{"compound": "H_i defect in amorphous In-Ga oxide, cation ratio In:Ga = 1:1", "system": "charge state -1, H bonded to Ga (1.56 Å), closest O 2.43 Å away from H", "method": "r²SCAN", "remark": "a learned potential made the glass; this method's wavenumbers just missed their lab check", "harmonic ν_max of H [cm^-1]": 1939, "Bader charge of H [e]": -0.41}
{"compound": "O vacancy in the vicinity of the a-In3GaZn2O8/a-Al2O3 interface", "system": "1.2 Å deep in the a-Al2O3 layer measured from interface 1, bonded to 3 Al", "method": "HSE06", "remark": "one site in one model; not converged with the cell's size; a lower structure may be missing; this method missed its lab check", "effective correlation energy U_eff at charge state +1 [eV]": -2.62}
{"compound": "Ga-substituted rutile TiO2 (8-f.u. supercell, 4 Ga_Ti, 2 oxygen vacancies)", "system": "lowest-energy configuration found, relaxed to zero stress, space group P1, parent rutile axes with a ≤ b", "method": "r2SCAN+rVV10", "remark": "not checked against measurements; the rutile cell is probably only metastable", "unit-cell edge length a [Å]": 4.510, "cell length b [Å]": 4.589, "c [Å]": 3.008, "unit-cell volume per formula unit (V/Z) [Å3]": 31.12, "maximum lattice angle deviation from 90° [°]": 0.7}
{"compound": "Ir/Co(10-10) (single adatom)", "method": "RPBE", "remark": "the same calculation in r2SCAN+rVV10 missed its lab check on metal adatoms", "adsorption energy referenced to the isolated gas-phase atom (negative if bound) [eV]": -5.438}